{"compound": "zinc-blende GaAs", "space_group": "F-43m", "system": "Sn on As's site, net spin 1 μB at charge 0 and 0 μB at charge -1", "method": "HISS", "remark": "from an extrapolated curve; such values missed their lab check", "structural relaxation energy of the q = 0 state from the atomic positions of the q = -1 state [eV]": 0.15, "Huang–Rhys S of the final charge state 0 after a vertical transition at the geometry of charge state -1": 8.6}
{"compound": "argutite (germanium(IV) oxide)", "system": "Fe at the Ge position, spin-polarized, total moment 2 μB at charge state 0 and 3 μB at charge state -1, not the lowest-energy structure but a metastable one at charge state -1", "method": "r2SCAN", "remark": "a lower electronic state was found; such values missed their lab check", "structural relaxation energy of the q = 0 state from the atomic positions of the q = -1 state [eV]": 0.94, "Huang–Rhys S of the final charge state 0 after a vertical transition at the geometry of charge state -1": 13, "ħΩ (charge 0, 0/-1 configuration coordinate) [meV]": 64, "structural relaxation energy of the q = -1 state from the atomic positions of the q = 0 state [eV]": 1.00, "Huang–Rhys S of the final charge state -1 after a vertical transition at the geometry of charge state 0": 14, "ħΩ (charge -1, 0/-1 configuration coordinate) [meV]": 65}
{"compound": "wurtzite ZnO", "space_group": "P63mc", "system": "Ir on Zn's site, net spin 0 μB at charge +3 and 1 μB at charge +2", "method": "r2SCAN", "remark": "one charge would lose its carrier to a band; such values missed their lab check", "structural relaxation energy of the q = +3 state from the atomic positions of the q = +2 state [eV]": 0.79, "Huang–Rhys S of the final charge state +3 after a vertical transition at the geometry of charge state +2": 30, "ħΩ (charge +3, +3/+2 configuration coordinate) [meV]": 21, "structural relaxation energy of the q = +2 state from the atomic positions of the q = +3 state [eV]": 0.95, "Huang–Rhys S of the final charge state +2 after a vertical transition at the geometry of charge state +3": 34, "ħΩ (charge +2, +3/+2 configuration coordinate) [meV]": 24}
{"compound": "monoclinic indium gallium zinc oxide", "space_group": "P2/m", "system": "Si-vacancy pair (Si_Ga–V_Ga), cation-ordered cell, M = 1 μB at charge -1, M = 0 μB at charge -2, metastable structure in charge state -1", "method": "HSE06", "remark": "one charge is never the lowest (negative U); such values missed their lab check", "structural relaxation energy of the q = -1 state from the atomic positions of the q = -2 state [eV]": 0.78, "Huang–Rhys S of the final charge state -1 after a vertical transition at the geometry of charge state -2": 26, "ħΩ (charge -1, -1/-2 configuration coordinate) [meV]": 23, "structural relaxation energy of the q = -2 state from the atomic positions of the q = -1 state [eV]": 1.14, "Huang–Rhys S of the final charge state -2 after a vertical transition at the geometry of charge state -1": 34, "ħΩ (charge -2, -1/-2 configuration coordinate) [meV]": 29}
{"compound": "c-boron nitride", "system": "Si at the B position, spin-polarized, total moment 0 μB at charge state +1 and 1 μB at charge state 0", "method": "DD-r2SCAN", "remark": "one charge is never the lowest (negative U); from an extrapolated curve; such values missed their lab check", "structural relaxation energy of the q = 0 state from the atomic positions of the q = +1 state [eV]": 0.68, "Huang–Rhys S of the final charge state 0 after a vertical transition at the geometry of charge state +1": 11}
{"compound": "rhombohedral lanthanum aluminium oxide", "space_group": "R-3c", "system": "Bi at the Al position, spin-polarized, total moment 0 μB at charge state +2 and 1 μB at charge state +1", "method": "r2SCAN", "remark": "one charge is never the lowest (negative U); such values missed their lab check", "structural relaxation energy of the q = +2 state from the atomic positions of the q = +1 state [eV]": 1.17, "Huang–Rhys S of the final charge state +2 after a vertical transition at the geometry of charge state +1": 18, "ħΩ (charge +2, +2/+1 configuration coordinate) [meV]": 59, "structural relaxation energy of the q = +1 state from the atomic positions of the q = +2 state [eV]": 1.32, "Huang–Rhys S of the final charge state +1 after a vertical transition at the geometry of charge state +2": 21, "ħΩ (charge +1, +2/+1 configuration coordinate) [meV]": 59}
{"compound": "wurtzite gallium mononitride", "system": "Ge-vacancy pair (Ge_Ga–V_Ga), spin-polarized, total moment 2 μB at charge state 0 and 1 μB at charge state -1", "method": "DD-r2SCAN", "remark": "such values missed their lab check", "structural relaxation energy of the q = 0 state from the atomic positions of the q = -1 state [eV]": 0.58, "Huang–Rhys S of the final charge state 0 after a vertical transition at the geometry of charge state -1": 13, "ħΩ (charge 0, 0/-1 configuration coordinate) [meV]": 37, "structural relaxation energy of the q = -1 state from the atomic positions of the q = 0 state [eV]": 0.65, "Huang–Rhys S of the final charge state -1 after a vertical transition at the geometry of charge state 0": 14, "ħΩ (charge -1, 0/-1 configuration coordinate) [meV]": 40}
{"compound": "quartz (silicon(IV) oxide)", "space_group": "P3221", "system": "Zr-H pair (Zr_Si–H_i), spin-polarized, total moment 0 μB at charge state +1 and 1 μB at charge state 0", "method": "HISS", "remark": "one charge is never the lowest (negative U); such values missed their lab check", "structural relaxation energy of the q = +1 state from the atomic positions of the q = 0 state [eV]": 1.34, "Huang–Rhys S of the final charge state +1 after a vertical transition at the geometry of charge state 0": 47, "ħΩ (charge +1, +1/0 configuration coordinate) [meV]": 23, "structural relaxation energy of the q = 0 state from the atomic positions of the q = +1 state [eV]": 1.44, "Huang–Rhys S of the final charge state 0 after a vertical transition at the geometry of charge state +1": 46, "ħΩ (charge 0, +1/0 configuration coordinate) [meV]": 25}